Compound; Space group; Theory; Total magnetic moment per atom [μB/atom]
Li4GeSe4; Pnma; r2SCAN+rVV10; 0.00